| formula | space group | case | theory | remark | defect formation enthalpy ΔHf [eV] |
|---|---|---|---|---|---|
| Hf-Pd-Cu compound HfPd₂Cu | No. 123 | neutral vacancy on the Cu sublattice (V_Cu), pure-element reservoirs, 32-atom supercell | r²SCAN | - | 0.8 |
| TaMo₃Se₄Te₄ | No. 1 | neutral Te self-interstitial (Teᵢ), pure-element reservoirs, 24-atom supercell | PET-OMat-S (machine-learned potential) | doubtful: it includes the strain energy of another functional's geometry | 2.9 |